DFT results

## rhombohedral Ba2Zr7O16 (space group No. 148)
r²SCAN results
magnetization M: 0.00 Bohr magnetons per atom

## monoclinic Si2TeS (space group No. 11)
r²SCAN+rVV10 results
magnetization M: 0.00 Bohr magnetons per atom

## orthorhombic SrLaPd (space group No. 63)
r²SCAN+rVV10 results
magnetization M: 0.00 Bohr magnetons per atom

## triclinic Zn3In2O6 (space group No. 1)
r²SCAN results
magnetization M: 0.00 Bohr magnetons per atom